First-principles data

Formula & Case & Functional & Remark & Hill-averaged bulk modulus [GPa] & Shear modulus G (VRH) [GPa] \\
\hline
monoclinic (P21/c) Hf0.5Zr0.5O2 with La on 6.25% of cation sites and H on 3.12% of anion sites & 0 GPa, Hf15Zr15La2O62H2 quasirandom supercell, single configuration & r2SCAN+rVV10 & not checked against measurements & 165 & 90 \\
La-doped polar orthorhombic Hf0.25Zr0.75O2 (Pca2₁) with La on 6.25% of cation sites and charge-compensating vacancies on 1.56% of O sites & 0 GPa, Zr23Hf7La2O63 quasirandom supercell, single configuration & r2SCAN+rVV10 & not checked against measurements & 199 & 99 \\